DFT results

With MACE-MPA-0 (machine-learned potential), we obtain for substitutional As on the Ge site (As_Ge) in GeTa [No. 198] (1 in 16) a substitution energy of -0.31 eV.
Calculations on Sb substituting for Ge (site 1 of 5) in SnSi6C2Ge5 [P1] (1 in 10) with MACE-MPA-0 (machine-learned potential) (remark: doubtful: it relaxed to a cell whose proportions differ from the given one's by over 8%) yield a substitution energy of 0.46 eV.
Calculations on substitutional Sn on the As site (Sn_As) in AsGa4P2Sb [No. 17] (1 in 4) with DFT-HSE06 (remark: doubtful: it includes the strain energy of another functional's geometry) yield a substitution energy of 2.16 eV.
With DFT (LDA), we obtain for substitutional As on the Se site (As_Se) in a sheet of CoSe (1 in 18) (remark: doubtful: it includes the strain energy of another functional's geometry) a substitution energy of 0.52 eV.
Calculations on Ag substituting for Mg in MgCuIn4 [I4/mcm] (1 in 4) with TM (remark: doubtful: it includes the strain energy of another functional's geometry) yield a substitution energy of -0.02 eV.
With DFT-PBEsol, we obtain for substitutional N on the S site (N_S) in Fe3O3S2Sr2 [No. 55] (1 in 8) a substitution energy of 2.54 eV.
Calculations on substitutional Si on the As site (Si_As) (site 1 of 3) in As3SbTe6 [No. 11] (1 in 12) with rVV10 yield a substitution energy of 0.41 eV.
Calculations on substitutional Cu on the Ag site (Cu_Ag) in AgPd2Se4 [No. 141] (1 in 4) with DFT-r2SCAN yield a substitution energy of -0.19 eV.
Calculations on substitutional W on the Mo site (W_Mo) (8-fold site) in Mo4Ta [No. 139] (1 in 20) with r2SCAN+rVV10 yield a substitution energy of -0.02 eV.
With optB88-vdW, we obtain for substitutional Cd on the Li site (Cd_Li) in C2LaLiN4 [No. 11] (1 in 4) (remark: doubtful: it includes the strain energy of another functional's geometry) a substitution energy of 4.14 eV.
With DFT-HSE06, we obtain for substitutional N on the P site (N_P) in P2SSc6Te3 [No. 2] (1 in 6) a substitution energy of 0.73 eV.
Calculations on Re substituting for Fe in K2FeC4O4 [Fddd] (1 in 4) with DFT-HSE06 (remark: doubtful: it includes the strain energy of another functional's geometry) yield a substitution energy of 0.50 eV.
Calculations on substitutional As on the Se site (As_Se) (site 2 of 2) in ordered Mg0.5Zn0.5Se [No. 26] (1 in 16) with DFT (LDA) (remark: doubtful: it includes the strain energy of another functional's geometry) yield a substitution energy of 2.62 eV.
With DFT (LDA), we obtain for substitutional C on the B site (C_B) (site 1 of 2) in AlAs5B2Ga2 [No. 8] (1 in 12) (remark: doubtful: it includes the strain energy of another functional's geometry) a substitution energy of 2.96 eV.
With PET-MAD-S 1.6 (machine-learned potential), we obtain for Mg substituting for Bi in Ba2BiTaO6 [C2/m] (1 in 4) a substitution energy of -3.23 eV.
Calculations on substitutional Zn on the Al site (Zn_Al) (next to 1 As and 3 P) in Al6AsP5 [No. 21] (1 in 24) with DFT (LDA) (remark: doubtful: it includes the strain energy of another functional's geometry) yield a substitution energy of 1.61 eV.